First-principles data

Within r2SCAN+rVV10 with HSE06 band edges, interstitial S in KBiS2 (space group R-3m) (remark: further charges may be stable) is found to have a zero-phonon line energy E_ZPL for capture of an electron by the defect with charge +2 of 1.34 eV and a d_FC (electron capture, initial charge state +2) of 1.52 eV.
a (010)-oriented monoclinic Pb6Se5 surface (space group C2/m) (terminated by half a layer of Pb2Se, with 2 Pb beneath) was studied in r2SCAN+rVV10, where its mean in-plane tensile surface stress equals 0.0 N/m.